{"compound": "ZrSiS/monolayer PdSe2", "method": "r2SCAN+rVV10", "unrelaxed work of separation W_sep [J m-2]": 0.305, "monolayer–substrate separation [Å]": 3.00, "contact work function [eV]": 4.87, "change in E_vac after adding the 2D layer [eV]": -0.0133}
{"compound": "TiC(100)/monolayer MoSSe (S side down)", "method": "r2SCAN+rVV10", "unrelaxed work of separation W_sep [J m-2]": 0.482, "monolayer–substrate separation [Å]": 3.01, "contact work function [eV]": 4.67, "change in E_vac after adding the 2D layer [eV]": -0.623}
{"compound": "monolayer GeS on NiSi2(111)", "method": "r2SCAN+rVV10", "remark": "the sheet didn't stay whole", "unrelaxed work of separation W_sep [J m-2]": 1.29, "monolayer–substrate separation [Å]": 2.26, "contact work function [eV]": 4.70, "change in E_vac after adding the 2D layer [eV]": -0.210}
{"compound": "Au(100)/monolayer GeSe", "method": "r2SCAN+rVV10", "unrelaxed work of separation W_sep [J m-2]": 1.13, "monolayer–substrate separation [Å]": 2.61, "contact work function [eV]": 5.12, "change in E_vac after adding the 2D layer [eV]": -0.681}
{"compound": "Mo(110)/monolayer Bi2Te3", "method": "r2SCAN+rVV10", "remark": "the sheet didn't stay whole", "unrelaxed work of separation W_sep [J m-2]": 3.83, "monolayer–substrate separation [Å]": 2.15, "contact work function [eV]": 4.69, "change in E_vac after adding the 2D layer [eV]": -0.129}
{"compound": "Pt(100)/monolayer WS2", "method": "r2SCAN+rVV10", "unrelaxed work of separation W_sep [J m-2]": 1.50, "monolayer–substrate separation [Å]": 2.26, "contact work function [eV]": 5.83, "change in E_vac after adding the 2D layer [eV]": -0.989}
{"compound": "Ru(10-11)/monolayer PdSe2", "method": "r2SCAN+rVV10", "remark": "the sheet didn't stay whole", "unrelaxed work of separation W_sep [J m-2]": 4.30, "monolayer–substrate separation [Å]": 1.74, "contact work function [eV]": 5.09, "change in E_vac after adding the 2D layer [eV]": 0.174}
{"compound": "HfTe2/monolayer PdSe2", "method": "r2SCAN+rVV10", "unrelaxed work of separation W_sep [J m-2]": 0.258, "monolayer–substrate separation [Å]": 3.30, "contact work function [eV]": 4.87, "change in E_vac after adding the 2D layer [eV]": 0.0555}
{"compound": "Co(10-10)/monolayer MoSSe (S side down)", "method": "r2SCAN+rVV10", "unrelaxed work of separation W_sep [J m-2]": 1.38, "monolayer–substrate separation [Å]": 1.95, "contact work function [eV]": 4.80, "change in E_vac after adding the 2D layer [eV]": -0.600}
{"compound": "Rh(111)/monolayer PtS2", "method": "r2SCAN+rVV10", "remark": "the sheet didn't stay whole", "unrelaxed work of separation W_sep [J m-2]": 2.02, "monolayer–substrate separation [Å]": 2.04, "contact work function [eV]": 5.23, "change in E_vac after adding the 2D layer [eV]": 0.190}
{"compound": "NiSi2(111)/monolayer HfSe2", "method": "r2SCAN+rVV10", "unrelaxed work of separation W_sep [J m-2]": 0.602, "monolayer–substrate separation [Å]": 2.60, "contact work function [eV]": 4.66, "change in E_vac after adding the 2D layer [eV]": 0.238}
{"compound": "PtTe2/monolayer WSe2", "method": "r2SCAN+rVV10", "unrelaxed work of separation W_sep [J m-2]": 0.282, "monolayer–substrate separation [Å]": 3.55, "contact work function [eV]": 4.41, "change in E_vac after adding the 2D layer [eV]": -0.0440}
{"compound": "W(110)/monolayer SnSe2", "method": "r2SCAN+rVV10", "remark": "the sheet didn't stay whole", "unrelaxed work of separation W_sep [J m-2]": 6.27, "monolayer–substrate separation [Å]": 1.93, "contact work function [eV]": 5.02, "change in E_vac after adding the 2D layer [eV]": 0.411}
{"compound": "monolayer antimonene on Fe(110)", "method": "r2SCAN+rVV10", "unrelaxed work of separation W_sep [J m-2]": 1.67, "monolayer–substrate separation [Å]": 2.36, "contact work function [eV]": 5.03, "change in E_vac after adding the 2D layer [eV]": -0.674}
{"compound": "TiN(100)/monolayer antimonene", "method": "r2SCAN+rVV10", "unrelaxed work of separation W_sep [J m-2]": 0.609, "monolayer–substrate separation [Å]": 3.09, "contact work function [eV]": 2.82, "change in E_vac after adding the 2D layer [eV]": 0.920}
{"compound": "Cu3Au(111)/monolayer WSi2N4", "method": "r2SCAN+rVV10", "unrelaxed work of separation W_sep [J m-2]": 0.439, "monolayer–substrate separation [Å]": 3.22, "contact work function [eV]": 5.03, "change in E_vac after adding the 2D layer [eV]": -0.807}